At the r2SCAN+rVV10 level, Mn3SrCsAs3 in P4/nmm, tetragonal shows a volume of 24 Å³ per atom.
According to r²SCAN, Ca3Mn2Bi2Te2 in R-3m has a volume of 30 Å³ per atom.
According to r²SCAN, Zn8Hf4La in P4/mmm, tetragonal has a volume of 18 Å³ per atom.
According to r²SCAN, ZnCuNaTe2 in I-4m2, tetragonal has a volume of 25 Å³ per atom.
At the r2SCAN+rVV10 level, Cu2GdI4Br in I4/m, tetragonal shows a volume of 32 Å³ per atom.
According to r²SCAN, AlYLi2O4 in I-42m, tetragonal has a volume of 10 Å³ per atom.
According to r2SCAN+U, MoTiNaO4 in P2/m, monoclinic has a volume of 13 Å³ per atom.
According to r2SCAN+rVV10, RbTlSn2F6 in P1 has a volume of 19 Å³ per atom.